Formula & Space group & System & Functional & Remark & Result \\
\hline
amorphous In-Ga-Zn oxide (In:Ga:Zn = 3:1:2) & - & O atom (bonded to 1 In, 1 Ga and 1 Zn; 3.91 Å from the defect) at interstitial H (charge -1; as H on metal; nearest metals In at 1.8 Å, Zn at 1.8 Å, In at 2.8 Å, Zn at 2.8 Å and Zn at 3.0 Å) & HSE06 on r2SCAN geometries & such values missed their lab check; a learned potential made the glass; usually not the lowest form at this charge; includes a lasting rearrangement of the glass & nuclear quadrupole coupling constant C_Q of ¹⁷O 4.54 MHz \\
orthorhombic (oIII, Pca2_1) ZrO$_2$ with 1.56% of its oxygen sites left vacant without charge compensation & - & (001) film at +2% biaxial strain, Zr32O63 cell, single domain, axis 1 the long one and 3 along the polarization as counted from fluorite & r2SCAN+rVV10 & not checked against measurements & effective piezoelectric coefficient d$_{33}$,f of a clamped film along the film normal -7.63 pm/V \\
amorphous SiO$_2$ film surface with an areal OH density of 4.1/nm² & - & reaction O-H* + SiMe2(nBu)(NMe2) → O-SiMe2(nBu)* + HNMe2 (SiMe2(nBu)(NMe2) = butyl(dimethylamino)dimethylsilane), 1.45 nm² cell & r2SCAN+rVV10 & not checked against measurements; one patch of a glass that a learned potential made; the gaseous product is hardly bound there; the slab has a lower form & energy of the adsorbed products relative to the separated reactants -1.29 eV \\
Ti-doped zinc-blende Al$_{0.67}$Sc$_{0.33}$N (12.5% of cation sites) with 4.17% compensating cation vacancies & - & stress-free, one quasi-random Al24Sc16Ti6N48 cell & r2SCAN+rVV10 & - & CN_eff(Al) 4.0; mean bond length of aluminum atoms 1.909 angstrom; CN_eff(Sc) 3.9; mean bond length of scandium atoms 2.078 angstrom; CN_eff(Ti) 3.9; mean bond length of titanium atoms 1.914 angstrom \\
Si-terminated B20 CoSi(201) with a flat, clean surface & - & cut with its top layer 0.37 Å above the next (Si) layer, primitive surface cell & r²SCAN & not checked against measurements; leaves out conduction by topological surface states; a lower electronic state was found but not used & fraction of electrons reflected into a different band 0.33 \\
ZrCp(NMe2)3 adsorbed on Si(111), with one CH3 on each top Si atom & - & coverage 0.87 per nm², intact & HSE06-D3//r2SCAN+rVV10 & not checked against measurements & adsorption energy (negative if bound) -0.61 eV \\
XeF$_2$/m-HfO$_2$($\bar{1}$11) (clean surface) & - & coverage 0.76 per nm², intact & r2SCAN+rVV10 & at best metastable, as a reacted form is lower in r2SCAN+rVV10 & substrate deformation energy E$_{def}$,sub 0.22 eV; adsorbate distortion energy 0.10 eV; interaction energy between the deformed adsorbate and the deformed surface -1.30 eV; E$_c$^nl contribution to E$_{ads}$ -0.27 eV; ΔZPE of adsorption 0.02 eV; maximum harmonic frequency of the adsorbate 553 cm⁻¹ \\
Y$_3$Ni$_4$B$_4$C$_3$ & I4/mmm, #139 & r2SCAN structure & PBEsol + Boltzmann transport with a constant relaxation time & the same calculation in r2SCAN missed its lab check on Hall coefficients for a constant mean free path & ordinary R$_H$ (B ∥ a, B → 0, 295 K) -4.52 ×10⁻¹⁰ m³/C; ordinary weak-field Hall coefficient at 295 K with the field along the c axis (negative for electron-like carriers) -5.54 ×10⁻¹⁰ m³/C; directional mean of the ordinary Hall coefficient for ω$_{cτ}$ ≪ 1 at 295 K (R$_H$ < 0 for electrons) -4.86 ×10⁻¹⁰ m³/C \\
bare GaAs(110) & - & Cl atom (in ClMoO2; bonded to Mo) of the adsorbed product of the step MoO2Cl2 → MoO2Cl* + Cl*, coverage 0.74 per nm² & PBEsol ΔSCF on r2SCAN+rVV10 geometries & its lab check passed, but had no case like this; the product may have lower forms; less sure, as electrons probably drifted into a level that the hole pulls down & Cl 2p3/2 XPS binding energy referred to the vacuum level of the surface before adsorption and calibrated to a single measured peak 204.19 eV \\
C5H4CH3(ads) layer on the Ru(0001) slab & - & 1.02 nm² cell & rev-vdW-DF2 & not checked against measurements & average formation energy per adsorbate at a coverage of 1.0 nm⁻², relative to gas-phase CH$_4$ and H$_2$ 4.00 eV; average formation energy per adsorbate at a coverage of 2.0 nm⁻², relative to gas-phase CH$_4$ and H$_2$ 4.13 eV; average formation energy per adsorbate at a coverage of 2.9 nm⁻², relative to gas-phase CH$_4$ and H$_2$ 4.40 eV; average formation energy per adsorbate at a coverage of 3.9 nm⁻², relative to gas-phase CH$_4$ and H$_2$ 5.10 eV \\
amorphous InGaZnO4 & - & O atom (bonded to 1 In, 2 Ga and 1 Zn at 1.88 to 2.19 Å), defect-free, quenched sample 6 & HSE06 on r2SCAN geometries & such values missed their lab check; a learned potential made the glass & nuclear quadrupole coupling constant C_Q of ¹⁷O -2.29 MHz \\
ZnO(0001) (wurtzite, hydroxylated, 5.6 bridging OH/nm²) & - & C atom (in C2H6GaO; bonded to 3 H and C) of the adsorbed product of the step O-GaEt2* + H2O → O-GaEt(OH)* + C2H6 (earlier: GaEt3 binds at O-H and loses Et as C2H6), coverage 0.92 per nm² & PBEsol ΔSCF on r2SCAN+rVV10 geometries & its lab check passed, but had no case like this; the slab has an unscreened polarization field; the slab's own field lowers the top's lines by roughly 0.2 eV against the substrate's; the product may have lower forms & C 1s XPS binding energy referred to the vacuum level of the surface before adsorption and calibrated to a single measured peak 288.54 eV \\
cyclo[CH$_2$CH$_2$CH$_2$CH$_2$CH$_2$]* + * → cyclo[CH$_2$CH$_2$CH$_2$CH$_2$CH]* + H* on TiN(100) (N/Ti-terminated) & - & - & harmonic transition-state theory on RPBE//rev-vdW-DF2 & - & log10 of the backward rate constant in site⁻¹ s⁻¹ at 300 °C and unit coverages 8.6; log10 of the reaction probability per gas-surface collision at 300 °C -21.2 \\
amorphous indium gallium zinc oxide with an atomic ratio of In:Ga:Zn = 5:1:6 & - & O atom (neighbours Zn at 1.92 Å (which has 4 O), In at 2.15 Å (5 O), In at 2.25 Å (6 O), In at 2.33 Å (6 O)), defect-free, quenched sample 4 & r2SCAN ΔSCF & not checked against measurements; a learned potential made the glass & O 1s chemical shift in binding energy, referenced to the average of all O sites in the defect-free film 0.10 eV \\
initially bare Si0.5Ge0.5(100), with buckled dimers (p(2×2)), after adsorbing 8.2 Br per nm² & - & reaction 1/2 Br2(g) → Br(surface), 1.23 nm² cell & HSE06//r2SCAN+rVV10 & r2SCAN+rVV10 missed its lab check on metals; a rebuilt layer, which a real surface needn't reach; one random arrangement of the alloy & average ΔE of reaction over the coverage range from zero to the present coverage -1.66 eV; ΔE$_r$ averaged over the coverage interval starting at 6.5 nm⁻² and ending at this coverage -0.33 eV \\
gaseous Cu(OH)(dmap) & - & name: (1-dimethylamino-2-propoxo)(hydroxo)copper & binary-encounter-Bethe (BEB) theory on Hartree-Fock orbitals with an ωB97M-V threshold & not checked against measurements; Hartree-Fock's electronic state may differ from DFT's & electron-impact TICS at 10 eV 0.186 Å²; electron-impact TICS at 12 eV 0.551 Å²; electron-impact TICS at 15 eV 1.85 Å²; electron-impact TICS at 20 eV 5.51 Å²; electron-impact TICS at 30 eV 11.6 Å²; electron-impact TICS at 50 eV 17.6 Å² \\
the gas-phase reaction GaH2I → GaH + HI & - & - & transition-state theory on r2SCAN-D4//PBE0-D3(BJ) & not checked against measurements; the saddle lies below the separated products & log10 k∞ (s⁻¹) at 200 °C -7.0; log10 k∞ (s⁻¹) at 300 °C -3.0; log10 k∞ (s⁻¹) at 400 °C -0.2 \\
clean Cu(111) & - & bis(cyclopentadienyl)cobalt adsorbed, 0.88 nm² cell & transition-state theory on optB88-vdW//r2SCAN+rVV10 & not checked against measurements & Arrhenius E$_a$ for molecular desorption at 250 °C 1.02 eV; log10 of the molecular desorption rate constant in s⁻¹ at 150 °C 4.9; log10 of the molecular desorption rate constant in s⁻¹ at 250 °C 7.2; log10 of the molecular desorption rate constant in s⁻¹ at 350 °C 8.8; log10 of the molecular desorption rate constant in s⁻¹ at 450 °C 9.9 \\
film of HfO$_2$ on SiO$_2$-covered Si(001) & - & O atom (bonded to 2 Si at 1.62 Å with an angle of 147°; 3.3 Å from the defect's centre; 2.5 Å into the amorphous SiO2 from the Si/SiO2 interface at the channel's upper face) at a Si dangling bond (backed by two Si and one O) with added OH (charge 0; 0.2 Å into the amorphous SiO2 from the Si/SiO2 interface at the channel's upper face) in a stack & HSE & one small model of the interface & IAO-derived net atomic charge q(O) in the ground state -0.93 e \\
intermediate of the Si(OSiH$_3$)$_3$-OH + F⁻ reaction (Si–O cleavage, aqueous, SiO$_2$ cluster model) & - & 3 further explicit waters, etchant at 1 mol/L, associative path; at this point: adduct & B3LYP-D4/C-PCM & - & Si–O(leaving group) distance 1.685 angstrom; silicon–fluorine distance in the new bond 1.777 angstrom; angle between the newly bound group and the leaving group at the reaction center 88 degrees \\
the reaction CHNH* → CNH* + H* on Si-terminated MnP-type RhSi(011) (axes b < a < c) & - & - & r2SCAN+rVV10//rev-vdW-DF2 & not checked against measurements & energy of reaction with all species adsorbed separately 0.75 eV \\
clean NiSi(010) surface (indexed in Pnma with b as the shortest axis) & - & Al atom (bonded to 3 C, and to 2 Ni of the surface) of intact adsorbed AlEt3, coverage 0.89 per nm² & PBEsol ΔSCF on r2SCAN+rVV10 geometries & not checked against measurements; the thin slab distorts; the surface is metastable, as it has a lower form; at best metastable, as a reacted form is lower & core-level Al 2p3/2 binding-energy shift (relative to Al bonded to 3 C in gaseous AlEt3, after adding the adsorbate-free surface's work function) -1.87 eV \\
AuAl & P2$_1$/m, #11 & Au_Al–V_Al defect complex, cell with β = 92° & r²SCAN & this method missed its lab check on diffusion in compounds; a lower path may exist & migration barrier across (100) 0.98 eV; diffusion activation energy Q (formation plus migration) across (100), stoichiometric, 300 °C 2.76 eV; migration barrier counted from the lowest metastable state on its path across (100) 0.81 eV; migration energy E$_m$ (∥ b) 0.71 eV; total diffusion barrier along the b axis including defect formation, at stoichiometry and 300 °C 2.49 eV; migration barrier along the b axis relative to the lowest metastable state on the path 0.42 eV \\
gaseous MoO(OH) & - & name: hydroxooxomolybdenum & B2GP-PLYP-D3(BJ)//ωB97X-D3(BJ) & not checked against measurements & vertical ionization energy 7.93 eV; adiabatic ionization energy 7.86 eV; vertical electron affinity 0.88 eV; adiabatic electron affinity (AEA) 0.97 eV; vertical detachment energy of the anion 0.98 eV \\